- Li3 Se2 Ta1 Te2 (Cmm2): DFT (r2SCAN) a-axis lattice constant 8.789 Å, unit cell dimension b 9.458 Å, cell parameter along the c axis 6.446 Å, density ρ 3.812 g/cm3, average distance from each atom to its closest neighbor 2.530 Å, minimum distance from Li to its nearest neighbors 2.594 Å
- Ag-In compound AgIn₂ (R3̄m): DFT (PBEsol) a-axis lattice constant 3.271 Å, cell parameter along the c axis 21.46 Å, density ρ 8.454 g/cm3, average distance from each atom to its closest neighbor 2.941 Å
- rutile niobium dioxide (P4₂/mnm), under 2.5 GPa pressure: DFT (PBEsol) a-axis lattice constant 4.907 Å, cell parameter along the c axis 2.876 Å, density ρ 5.989 g/cm3, average distance from each atom to its closest neighbor 2.004 Å; vs measured: NbO2 (rutile type, P42/mnm) at ambient pressure: density = 5.9 g/cm³; NbO2 (rutile, P42/mnm) at ambient pressure: a = 4.84 Å
- Ge1 Si2 (I4̄m2), (001)-plane biaxial strain: -3%: DFT (r2SCAN) a-axis lattice constant 3.779 Å, cell parameter along the c axis 16.86 Å, density ρ 3.552 g/cm3, average distance from each atom to its closest neighbor 2.349 Å, minimum distance from Ge to its nearest neighbors 2.363 Å, longest Ge bond length in the first coordination shell 2.367 Å